First-principles data

a-Al0.77Hf0.17Sr0.06O1.555 / r2SCAN+rVV10 (remark: a learned potential made the glass; this method failed its lab check; its conductivities tend to be low) / Allen-Feldman thermal conductivity (100 K) 0.420 W/(m K) / Allen-Feldman thermal conductivity (150 K) 0.654 W/(m K) / Allen-Feldman thermal conductivity (200 K) 0.840 W/(m K) / Allen-Feldman thermal conductivity (250 K) 0.980 W/(m K) / Allen-Feldman thermal conductivity (400 K) 1.22 W/(m K) / Allen-Feldman thermal conductivity (500 K) 1.30 W/(m K)
a-C0.95H0.05 (3.254 g/cc) / r2SCAN+rVV10 (remark: a learned potential made the glass; the glass is under strong stress; this method failed its lab check; its conductivities tend to be low) / Allen-Feldman thermal conductivity (600 K) 3.87 W/(m K)
a-Al0.51Ca0.49O1.255 / r2SCAN+rVV10 (remark: a learned potential made the glass; this method failed its lab check; its conductivities tend to be low) / Allen-Feldman thermal conductivity (100 K) 0.530 W/(m K) / Allen-Feldman thermal conductivity (150 K) 0.746 W/(m K) / Allen-Feldman thermal conductivity (200 K) 0.887 W/(m K) / Allen-Feldman thermal conductivity (250 K) 0.981 W/(m K) / Allen-Feldman thermal conductivity (400 K) 1.13 W/(m K) / Allen-Feldman thermal conductivity (500 K) 1.17 W/(m K)
a-SiOxNy (N/(N+O) = 0.59) / r2SCAN+rVV10 (remark: a learned potential made the glass; this method failed its lab check; its conductivities tend to be low) / Allen-Feldman thermal conductivity (100 K) 0.457 W/(m K) / Allen-Feldman thermal conductivity (150 K) 0.719 W/(m K) / Allen-Feldman thermal conductivity (200 K) 0.920 W/(m K) / Allen-Feldman thermal conductivity (250 K) 1.07 W/(m K) / Allen-Feldman thermal conductivity (400 K) 1.34 W/(m K) / Allen-Feldman thermal conductivity (500 K) 1.44 W/(m K)
a-Hf0.75Si0.09Zr0.09Ta0.07O2.035 / r2SCAN+rVV10 (remark: a learned potential made the glass; this method failed its lab check; its conductivities tend to be low) / Allen-Feldman thermal conductivity (600 K) 0.958 W/(m K)
amorphous Ta65Ga35 oxide / r2SCAN+rVV10 (remark: a learned potential made the glass; this method failed its lab check; its conductivities tend to be low) / Allen-Feldman thermal conductivity (600 K) 0.752 W/(m K)
amorphous Zr84Al16 oxide / r2SCAN+rVV10 (remark: a learned potential made the glass; this method failed its lab check; its conductivities tend to be low) / Allen-Feldman thermal conductivity (600 K) 1.22 W/(m K)
a-B0.63H0.18N0.12C0.07 (1.759 g/cc) / r2SCAN+rVV10 (remark: a learned potential made the glass; this method failed its lab check; its conductivities tend to be low) / Allen-Feldman thermal conductivity (600 K) 1.36 W/(m K)
a-Ge47Se17Te36 / r2SCAN+rVV10 (remark: a learned potential made the glass; this method failed its lab check; its conductivities tend to be low) / Allen-Feldman thermal conductivity (600 K) 0.166 W/(m K)
amorphous La30Zr29Al24Hf17 oxide / r2SCAN+rVV10 (remark: a learned potential made the glass; this method failed its lab check; its conductivities tend to be low) / Allen-Feldman thermal conductivity (600 K) 0.955 W/(m K)
a-C0.56H0.44 (1.779 g/cc) / r2SCAN+rVV10 (remark: a learned potential made the glass; this method failed its lab check; its conductivities tend to be low) / Allen-Feldman thermal conductivity (600 K) 1.25 W/(m K)
amorphous Zn58Ga24Mg18 oxide / r2SCAN+rVV10 (remark: a learned potential made the glass; this method failed its lab check; its conductivities tend to be low) / Allen-Feldman thermal conductivity (600 K) 0.910 W/(m K)
amorphous As31Ge13Se56 / r2SCAN+rVV10 (remark: a learned potential made the glass; this method failed its lab check; its conductivities tend to be low) / Allen-Feldman thermal conductivity (100 K) 0.136 W/(m K) / Allen-Feldman thermal conductivity (150 K) 0.144 W/(m K) / Allen-Feldman thermal conductivity (200 K) 0.148 W/(m K) / Allen-Feldman thermal conductivity (250 K) 0.150 W/(m K) / Allen-Feldman thermal conductivity (400 K) 0.153 W/(m K) / Allen-Feldman thermal conductivity (500 K) 0.153 W/(m K)
amorphous Si62Al31B7 oxide / r2SCAN+rVV10 (remark: a learned potential made the glass; this method failed its lab check; its conductivities tend to be low) / Allen-Feldman thermal conductivity (600 K) 1.06 W/(m K)
a-S73Sb5Te22 / r2SCAN+rVV10 (remark: a learned potential made the glass; this method failed its lab check; its conductivities tend to be low) / Allen-Feldman thermal conductivity (100 K) 0.133 W/(m K) / Allen-Feldman thermal conductivity (150 K) 0.140 W/(m K) / Allen-Feldman thermal conductivity (200 K) 0.144 W/(m K) / Allen-Feldman thermal conductivity (250 K) 0.145 W/(m K) / Allen-Feldman thermal conductivity (400 K) 0.147 W/(m K) / Allen-Feldman thermal conductivity (500 K) 0.148 W/(m K)
a-Al0.71Si0.15Ca0.14O1.505 / r2SCAN+rVV10 (remark: a learned potential made the glass; this method failed its lab check; its conductivities tend to be low) / Allen-Feldman thermal conductivity (100 K) 0.509 W/(m K) / Allen-Feldman thermal conductivity (150 K) 0.764 W/(m K) / Allen-Feldman thermal conductivity (200 K) 0.951 W/(m K) / Allen-Feldman thermal conductivity (250 K) 1.09 W/(m K) / Allen-Feldman thermal conductivity (400 K) 1.31 W/(m K) / Allen-Feldman thermal conductivity (500 K) 1.39 W/(m K)
a-Al0.67Si0.27Zr0.06O1.665 / r2SCAN+rVV10 (remark: a learned potential made the glass; this method failed its lab check; its conductivities tend to be low) / Allen-Feldman thermal conductivity (600 K) 1.45 W/(m K)
a-Si0.76La0.18Al0.06OxNy (N/(N+O) = 0.59) / r2SCAN+rVV10 (remark: a learned potential made the glass; this method failed its lab check; its conductivities tend to be low) / Allen-Feldman thermal conductivity (600 K) 1.11 W/(m K)
a-B0.7Si0.22Na0.08O1.53 / r2SCAN+rVV10 (remark: a learned potential made the glass; this method failed its lab check; its conductivities tend to be low) / Allen-Feldman thermal conductivity (600 K) 0.865 W/(m K)
amorphous Ge47Sb19Se34 / r2SCAN+rVV10 (remark: a learned potential made the glass; this method failed its lab check; its conductivities tend to be low) / Allen-Feldman thermal conductivity (600 K) 0.194 W/(m K)
a-Ta0.52Hf0.48O2.26 / r2SCAN+rVV10 (remark: a learned potential made the glass; this method failed its lab check; its conductivities tend to be low) / Allen-Feldman thermal conductivity (600 K) 0.894 W/(m K)
a-Zr0.87Y0.13O1.935 / r2SCAN+rVV10 (remark: a learned potential made the glass; this method failed its lab check; its conductivities tend to be low) / Allen-Feldman thermal conductivity (100 K) 0.514 W/(m K) / Allen-Feldman thermal conductivity (150 K) 0.733 W/(m K) / Allen-Feldman thermal conductivity (200 K) 0.887 W/(m K) / Allen-Feldman thermal conductivity (250 K) 0.993 W/(m K) / Allen-Feldman thermal conductivity (400 K) 1.16 W/(m K) / Allen-Feldman thermal conductivity (500 K) 1.20 W/(m K)
amorphous Zr65Ta29Hf6 oxide / r2SCAN+rVV10 (remark: a learned potential made the glass; this method failed its lab check; its conductivities tend to be low) / Allen-Feldman thermal conductivity (100 K) 0.430 W/(m K) / Allen-Feldman thermal conductivity (150 K) 0.610 W/(m K) / Allen-Feldman thermal conductivity (200 K) 0.742 W/(m K) / Allen-Feldman thermal conductivity (250 K) 0.837 W/(m K) / Allen-Feldman thermal conductivity (400 K) 0.989 W/(m K) / Allen-Feldman thermal conductivity (500 K) 1.04 W/(m K)
a-B0.53C0.26H0.16Si0.05 (2.004 g/cc) / r2SCAN+rVV10 (remark: a learned potential made the glass; this method failed its lab check; its conductivities tend to be low) / Allen-Feldman thermal conductivity (600 K) 1.45 W/(m K)
amorphous Hf62Si38 oxynitride with 37% N / r2SCAN+rVV10 (remark: a learned potential made the glass; this method failed its lab check; its conductivities tend to be low) / Allen-Feldman thermal conductivity (100 K) 0.329 W/(m K) / Allen-Feldman thermal conductivity (150 K) 0.451 W/(m K) / Allen-Feldman thermal conductivity (200 K) 0.547 W/(m K) / Allen-Feldman thermal conductivity (250 K) 0.620 W/(m K) / Allen-Feldman thermal conductivity (400 K) 0.751 W/(m K) / Allen-Feldman thermal conductivity (500 K) 0.796 W/(m K)
amorphous Sn56Zn23In21 oxide / r2SCAN+rVV10 (remark: a learned potential made the glass; this method failed its lab check; its conductivities tend to be low) / Allen-Feldman thermal conductivity (100 K) 0.430 W/(m K) / Allen-Feldman thermal conductivity (150 K) 0.569 W/(m K) / Allen-Feldman thermal conductivity (200 K) 0.666 W/(m K) / Allen-Feldman thermal conductivity (250 K) 0.733 W/(m K) / Allen-Feldman thermal conductivity (400 K) 0.839 W/(m K) / Allen-Feldman thermal conductivity (500 K) 0.870 W/(m K)
a-Si0.51Y0.25La0.18Zr0.06O1.785 / r2SCAN+rVV10 (remark: a learned potential made the glass; this method failed its lab check; its conductivities tend to be low) / Allen-Feldman thermal conductivity (600 K) 0.800 W/(m K)
amorphous Al39Sn32Zn29 oxide / r2SCAN+rVV10 (remark: a learned potential made the glass; this method failed its lab check; its conductivities tend to be low) / Allen-Feldman thermal conductivity (100 K) 0.413 W/(m K) / Allen-Feldman thermal conductivity (150 K) 0.575 W/(m K) / Allen-Feldman thermal conductivity (200 K) 0.693 W/(m K) / Allen-Feldman thermal conductivity (250 K) 0.779 W/(m K) / Allen-Feldman thermal conductivity (400 K) 0.918 W/(m K) / Allen-Feldman thermal conductivity (500 K) 0.961 W/(m K)
amorphous Si57Al43 oxide / r2SCAN+rVV10 (remark: a learned potential made the glass; this method failed its lab check; its conductivities tend to be low) / Allen-Feldman thermal conductivity (100 K) 0.460 W/(m K) / Allen-Feldman thermal conductivity (150 K) 0.660 W/(m K) / Allen-Feldman thermal conductivity (200 K) 0.803 W/(m K) / Allen-Feldman thermal conductivity (250 K) 0.907 W/(m K) / Allen-Feldman thermal conductivity (400 K) 1.09 W/(m K) / Allen-Feldman thermal conductivity (500 K) 1.15 W/(m K)
a-Si0.1B0.75N0.15 (2.356 g/cc) / r2SCAN+rVV10 (remark: a learned potential made the glass; this method failed its lab check; its conductivities tend to be low) / Allen-Feldman thermal conductivity (600 K) 1.65 W/(m K)
a-Ge31Sb16Se53 / r2SCAN+rVV10 (remark: a learned potential made the glass; this method failed its lab check; its conductivities tend to be low) / Allen-Feldman thermal conductivity (600 K) 0.184 W/(m K)
a-Ge12Si8Te80 / r2SCAN+rVV10 (remark: a learned potential made the glass; this method failed its lab check; its conductivities tend to be low) / Allen-Feldman thermal conductivity (100 K) 0.117 W/(m K) / Allen-Feldman thermal conductivity (150 K) 0.120 W/(m K) / Allen-Feldman thermal conductivity (200 K) 0.121 W/(m K) / Allen-Feldman thermal conductivity (250 K) 0.122 W/(m K) / Allen-Feldman thermal conductivity (400 K) 0.123 W/(m K) / Allen-Feldman thermal conductivity (500 K) 0.123 W/(m K)